Simulation summary

formula; space group; system; functional; remark; result
amorphous InGaO_x (In/Ga = 1/2); -; "In atom (bonded to 6 O; to 5 O without the defect; 3.65 Å from the defect) at an O vacancy holding one H (charge -1; as H on metal; the missing O was bonded to 1 In and 2 Ga; nearest metals Ga at 1.8 Å, In at 2.1 Å, Ga at 2.4 Å, In at 3.0 Å and Ga at 3.6 Å)"; LAK on r2SCAN geometries; "such values missed their lab check, which had only other elements; a learned potential made the glass; it may ionize in a larger cell; metals trap two of the electrons, and in HSE06 such forms are almost never as stable as charge +1"; C_Q (e²qQ/h) of ¹¹⁵In 304 MHz
hydroxylated (101) face of α-cristobalite SiO2 with 4.9 OH nm⁻² present as single silanols; -; "band of the Hf-O stretch of OH bonded to Hf (mixed with the bend of OH bonded to Hf; one mode per cell) at the reacting site before the step O-HfCl(OH)2* + H2O → O-Hf(OH)3* + HCl (earlier: HfCl4 binds at O-H and loses Cl as HCl, then H2O replaces the grafted group's Cl with OH, releasing HCl (twice)), 1.6 nm² cell"; r2SCAN+rVV10; -; "avg. bond length (stretching bonds) 1.970 Å; bond-projected interatomic force constant in Cartesian coordinates 18.7 eV/Å²; contribution of the assigned motion to the band 70 %"
amorphous Ta2O5 with 4.7 OH per nm²; -; reaction O-H* + AlCl3 → O-AlCl2* + HCl (first ligand exchange), 1.27 nm² cell; r2SCAN+rVV10; "not checked against measurements; one patch of a glass that a learned potential made"; "ΔE_rxn from the separated reactants to the separated products -1.73 eV; reaction energy ΔE, separated reactants → separated products, at the most favorable site found -2.06 eV; ΔE_rxn from the separated reactants to the adsorbed products, prior to desorption -2.24 eV; energy required to desorb the gaseous product 0.51 eV"
amorphous In-Ga oxide (In:Ga = 2:1); -; "In atom (neighbours O at 2.06, 2.06, 2.07 and 2.17 Å; nearest metal Ga at 3.15 Å; 2.32 Å from the defect) at an O vacancy (charge +2; the missing O was bonded to 2 In and 1 Ga; nearest metals Ga at 2.0 Å, In at 2.3 Å, In at 2.6 Å, Ga at 2.9 Å and Ga at 3.7 Å)"; r2SCAN; "such values missed their lab check, which had only other elements; a learned potential made the glass"; "C_Q (e²qQ/h) of ¹¹⁵In 213 MHz; EFG asymmetry parameter η 0.33"
rhodium; Fm-3m, cubic; random distribution of Cl on the Rh sublattice, 2.9 per 100 lattice sites, atoms at rest, averaged over directions; r2SCAN + Kubo-Greenwood on PBEsol geometries; -; "residual resistivity ρ_0 11.7 μΩ·cm; residual electrical resistivity normalized by defect concentration 4.1 μΩ cm per % of sites"
gas-phase dissociative electron attachment e⁻ + SnMe2(CF3) → SnMe2 + CF3⁻; -; -; CCSD(T)//ωB97X-D3(BJ); not checked against measurements; thermochemical threshold at 0 K -0.05 eV
Ga vacancy near the interface of Si3N4 on the polar faces of Al0.25Ga0.75N; -; 3.9 Å into the Al0.25Ga0.75N from interface 2, the N face, (000-1), of Al0.25Ga0.75N against Si3N4, at a site bonded to 4 N; HSE06; "one site in one model; the defect moves or rebonds away from this site; not converged with the cell's size; this method missed its lab check"; "thermodynamic charge-state transition energy (-2/-3) from the valence band top of Al0.25Ga0.75N 2.61 eV; E_CBM(Al0.25Ga0.75N) − ε(-2/-3) 1.11 eV; -2/-3 CTL referenced to the VBM of amorphous Si3N4 2.18 eV; E_CBM(a-Si3N4) − ε(-2/-3) 2.27 eV"
dissociation step *Mo(CH2CHCHCH2)2(CH2CHCHCH) → *Mo(CH2CHCHCH2)2 + *CH2CHCHCH on the (110) facet of Mo; -; -; rev-vdW-DF2; -; "transition-state Mo–C bond length for the bond being broken 3.90 Å; imaginary frequency of the transition state (magnitude, rigid slab) 65 cm^-1; net atomic Bader charges summed over the adsorbate in the transition state -3.39 e; ZPE correction to the forward barrier -0.09 eV"
amorphous InGaZnO4 surface carrying 6.9 × 10¹⁴ OH/cm²; -; band of the Ga-O stretch of OH bonded to Ga (one mode per cell) at the reacting site before the step O-SnMe3* + H2O → O-SnMe2(OH)* + CH4 (earlier: SnMe4 binds at O-H and loses Me as CH4), 1.2 nm² cell; PBEsol; "such values missed their lab check in r2SCAN+rVV10; one small patch, and a learned potential made the glass"; harmonic wavenumber 591 cm^-1
the aqueous cleavage of the Si-N bond of Si(OSi(OH)3)(OH)2-NHSiH3 (a cluster model of nitride with silica on it) by OH⁻ with N(CH3)4⁺; -; 3 further explicit waters, etchant at 1 mol/L, its parts already together, associative path; ωB97M-V/SMD//B3LYP-D4; this method missed its lab check; electronic energy of the exit-channel complex relative to the separated-reactant asymptote -142.3 kJ mol⁻¹
clean InSb(110) surface; -; reaction P2(g) → P2* (adsorption of a growth species), 1.80 nm² cell; ωB97M-V//r2SCAN+rVV10; not checked against measurements; adsorption energy E_ad (more negative means stronger binding) -0.56 eV
2H-MoSe2 (P63/mmc) with 6.25% of the Se atoms replaced by O (2.0×10²¹ cm⁻³); -; bulk layered crystal, periodic array of neutral dopants, at the undoped r2SCAN+rVV10 lattice, no spin-orbit coupling; TASK on r2SCAN+rVV10 geometries; not checked against measurements; "conduction band edge shift ΔE_c on doping (lowest split level) 0.057 eV; CB-edge spectral weight in the lowest split level 68 %; shift of the second-lowest split CBM level upon doping 0.261 eV; spectral weight of the second-lowest CBM-derived level 19 %"
pristine copper (111) substrate; -; "surface Cu atom (bonded to 9 Cu, and to N of the adsorbate; 0.2 Å above the adsorbate-free surface's top heavy atom; one of 4 alike) beside the adsorbed product of the step Ti(NMe2)3* → Ti(NMe2)2* + NMe2* (earlier: Ti(NMe2)4 dissociates at its bond to NMe2), coverage 1.14 per nm²"; PBEsol ΔSCF on r2SCAN+rVV10 geometries; "its lab check passed, but had no case like this; the product may have lower forms"; "Cu 2p3/2 BE (vs. E_F, one-point calibration to experiment) 932.47 eV; Cu 2p3/2 CLS relative to the substrate component -0.34 eV"
reaction Ni(iPr-amd)* → Ni* + iPr-amd* on Al-terminated NiAl(100); -; iPr-amd: N,N'-diisopropylacetamidinate; harmonic transition-state theory on r2SCAN+rVV10//rev-vdW-DF2; "the same calculation in rev-vdW-DF2 missed its lab check on barriers; no saddle was found on the path"; "base-10 logarithm of the forward reaction rate constant in s⁻¹ at 200 °C 4.8; base-10 logarithm of the forward reaction rate constant in s⁻¹ at 300 °C 6.4; base-10 logarithm of the forward reaction rate constant in s⁻¹ at 400 °C 7.6; base-10 logarithm of the per-site reverse rate constant in s⁻¹ at 300 °C and unit coverages 4.5"
amorphous In-Ga-Zn oxide (In:Ga:Zn = 2:1:2); -; "O atom (bonded to 3 In; 3.03 Å from the defect) at an O vacancy holding one H (charge +1; as H on metal; the missing O was bonded to 2 Ga and 1 Zn; nearest metals Ga at 1.7 Å, Zn at 2.1 Å, Ga at 2.8 Å, Zn at 2.9 Å and In at 3.4 Å)"; r2SCAN; "such values missed their lab check; a learned potential made the glass; includes a lasting rearrangement of the glass"; "oxygen-17 quadrupolar coupling C_Q 4.24 MHz; EFG asymmetry parameter η 0.54"
protonolysis reaction ScBr2I(g) + HI(g) → ScBrI2(g) + HBr(g); -; -; collision-limit rate theory on r2SCAN-D4//ωB97X-D3(BJ); "the same calculation in ωB97M-V missed its lab check on rates; no saddle was found, and the real rate may be far lower"; "upper bound on log10(k_∞/cm³ molecule⁻¹ s⁻¹) at 100 °C -11.3; upper bound on log10(k_∞/cm³ molecule⁻¹ s⁻¹) at 200 °C -10.9; upper bound on log10(k_∞/cm³ molecule⁻¹ s⁻¹) at 300 °C -10.7; upper bound on log10(k_∞/cm³ molecule⁻¹ s⁻¹) at 400 °C -10.5"
HZO; Pc, monoclinic; cobalt-for-hafnium substitution (CoHf), polar orthorhombic phase, Hf and Zr in alternate (001) planes, charge -2, spin 3/2, about C1 symmetry; PBEsol on HSE06 geometries; -; "N↑ − N↓ summed over all Co atoms 2.60 electrons; N↑ − N↓ summed over all Hf atoms 0.01 electrons; N↑ − N↓ summed over all O atoms 0.36 electrons; N↑ − N↓ summed over all Zr atoms 0.02 electrons"
SiHBr on the Sc/Si-terminated ScSi(010) surface (c < a < b setting); -; -; optB88-vdW//rev-vdW-DF2; "the same calculation in rev-vdW-DF2 missed its lab check; some starts fell apart, so it may be short-lived"; E_form (ref. SiH4(g), HBr(g), H2(g)) -1.65 eV
wurtzite aluminum nitride; -; complex formed by a calcium-for-aluminum substitution and a vacant aluminum site (CaAl–VAl), net spin 0 μB at charge 0 and 1 μB at charge -1; DD-r2SCAN; "a lower electronic state was found; such values missed their lab check"; "Franck–Condon relaxation energy in charge state 0 after a vertical transition from charge state -1 1.18 eV; Huang-Rhys parameter for charge state 0, from the relaxed geometry of charge state -1 17; ħω_eff, charge state q = 0, along the 0/-1 configuration coordinate 62 meV; Franck–Condon relaxation energy in charge state -1 after a vertical transition from charge state 0 1.20 eV; Huang-Rhys parameter for charge state -1, from the relaxed geometry of charge state 0 19; ħω_eff, charge state q = -1, along the 0/-1 configuration coordinate 58 meV"
gas-phase metathesis reaction between Zr(N(CH3)2)4 and SiH2Cl2 yielding Zr(N(CH3)2)3Cl plus SiH2ClN(CH3)2; -; -; PBE0-D3(BJ)//ωB97X-D3(BJ); not checked against measurements; H(products) − H(reactants) at 298 K -98.2 kJ mol⁻¹
titanium-doped HfO2 in the polar Pca2_1 phase, Ti on 12.5% of cation sites; -; (111) film at -2% biaxial strain, one quasi-random Hf28Ti4O64 cell, uniform polarization reversal with the polar and spacer layers swapping roles; r2SCAN+rVV10; not checked against measurements; "barrier height for polarization switching 58.6 meV per formula unit; relative energy of the reversed state (initial state = 0, dopants not redistributed) -0.8 meV per formula unit; ½ΔP on switching, c-axis component 60.3 μC/cm2; spontaneous polarization P_s perpendicular to the film plane 36.0 μC/cm2"
pristine tungsten (110) substrate; -; "C atom (in C6H5S; bonded to H and 2 C, and to W of the surface; C-C 1.44 Å, C-surface W 2.53 Å; one of 2 alike) of reacted PhSH (split into C6H5S (on W) and H (on W)), coverage 0.88 per nm²"; r2SCAN ΔSCF on r2SCAN+rVV10 geometries; "not checked against measurements; other products may be lower"; "core-level C 1s binding-energy shift (relative to C bonded to H and 2 C in gaseous PhSH, which has several such atoms, after adding the adsorbate-free surface's work function) -0.56 eV; initial-state part of the C 1s shift (relative to C bonded to H and 2 C in gaseous PhSH, which has several such atoms, after adding the adsorbate-free surface's work function) 2.18 eV; final-state (screening) part of the C 1s shift (relative to C bonded to H and 2 C in gaseous PhSH, which has several such atoms, after adding the adsorbate-free surface's work function) -2.74 eV"
dissociative electron attachment to gas-phase AlCl2(OCH2CF3) yielding Cl⁻ and AlCl(OCH2CF3); -; -; CCSD(T)//ωB97X-D3(BJ); not checked against measurements; thermochemical threshold at 0 K 1.59 eV
threefold-coordinated As with a dangling bond, bonded to one As, one Ga and one In, near the interface of Al2O3 on the As-terminated In0.5Ga0.5As(001) surface; -; 1.4 Å into the In0.5Ga0.5As from interface 2, the lower As-terminated (001) face of In0.5Ga0.5As against Al2O3, total charge 0, reaction: among the atoms of As-H + HF, a step that breaks As-H, As-H and Al-F and forms As-F and H-H; RPBE + transition-state theory with a kT/h prefactor; "one path at one site in one model; a more direct path may be much lower; more than one step, with one saddle converged; no saddle lies above both ends; not checked against measurements"; "log10 of the forward rate constant (s⁻¹) from the ZPE-corrected barrier at 125 °C -9.2; log10 of the forward rate constant (s⁻¹) from the ZPE-corrected barrier at 400 °C 0.1"